When a (021) slab of ZrGe2 in No. 63 is calculated with r²SCAN (remark: on (021), nearest to Ge), the energy of dissociatively adsorbed H2 with adjacent fragments, using the r²SCAN functional is -0.21 eV.

We ran r²SCAN on a (100) slab of La3AlO in No. 221 (remark: on the La2O side of (100), next to La) and found that its energy of dissociatively adsorbed H2 with adjacent fragments, using the r²SCAN functional is -1.19 eV.

When a (001) slab of Y5Ru2Rh2 in No. 139 is calculated with r²SCAN (remark: on (001), next to Ru and Y), the energy of dissociatively adsorbed H2 with adjacent fragments, using the r²SCAN functional is -1.30 eV.

We ran r²SCAN on a (311) slab of MnCr2O4 in No. 227 (remark: on (311), next to Cr) and found that its energy of dissociatively adsorbed H2 with adjacent fragments, using the r²SCAN functional is -0.64 eV.

We ran r²SCAN on a (001) slab of Ti9Fe4Ir3Bi2 in No. 99 (remark: on the Bi side of (001), next to Fe and Ti) and found that its energy of dissociatively adsorbed H2 with adjacent fragments, using the r²SCAN functional is 0.12 eV.

We ran r²SCAN on a (130) slab of Ti3SiC in No. 63 (remark: on (130), next to Si and Ti) and found that its energy of dissociatively adsorbed H2 with adjacent fragments, using the r²SCAN functional is -1.69 eV.

We ran r²SCAN on the (11-20) surface of Ni4RhGaAl4 in R3m (remark: on (11−20), next to Ni and Rh) and found that its energy of dissociatively adsorbed H2 with adjacent fragments, using the r²SCAN functional is -0.65 eV.

We ran r²SCAN on a (001) slab of RhPdAuIn2 in No. 10 (remark: on the PdIn side of (001), next to In and Pd) and found that its energy of dissociatively adsorbed H2 with adjacent fragments, using the r²SCAN functional is 0.28 eV.

We ran r²SCAN on a (001) slab of Bi2CoIrSe2 in No. 4 (remark: on (001), next to Ir) and found that its energy of dissociatively adsorbed H2 with adjacent fragments, using the r²SCAN functional is -0.57 eV.

We ran r²SCAN on a (131) slab of HfGaGe in No. 63 (remark: on (131), next to Ga, Ge and Hf) and found that its energy of dissociatively adsorbed H2 with adjacent fragments, using the r²SCAN functional is -0.43 eV.

When a (101) slab of Li2NiZnSb2 in No. 122 is calculated with r²SCAN (remark: on the first side of (101), next to Li and Ni), the energy of dissociatively adsorbed H2 with adjacent fragments, using the r²SCAN functional is -0.57 eV.

We ran r²SCAN on a (010) slab of NbGaSi in No. 63 (remark: on (010), next to Nb and Si) and found that its energy of dissociatively adsorbed H2 with adjacent fragments, using the r²SCAN functional is 0.32 eV.

We ran r²SCAN on the (112) surface of Ni2Cu4InSb in P-4m2 (remark: on (112), next to Cu and Ni) and found that its energy of dissociatively adsorbed H2 with adjacent fragments, using the r²SCAN functional is -0.59 eV.

We ran r²SCAN on a (01-12) slab of Ca12Bi8Sc11NbS16 in No. 164 (remark: on the Ca6Bi4Sc3NbS8 side of (01−12), next to Nb) and found that its energy of dissociatively adsorbed H2 with adjacent fragments, using the r²SCAN functional is 0.04 eV.

When a (10-10) slab of Ga37As34 in No. 156 is calculated with r²SCAN (remark: on the Ga6As5 side of (10−10), next to Ga), the energy of dissociatively adsorbed H2 with adjacent fragments, using the r²SCAN functional is -0.55 eV.

When the (011) surface of Ba2MnO3 in Pnma is calculated with r²SCAN (remark: on (011), next to Ba and O), the energy of dissociatively adsorbed H2 with adjacent fragments, using the r²SCAN functional is -0.36 eV.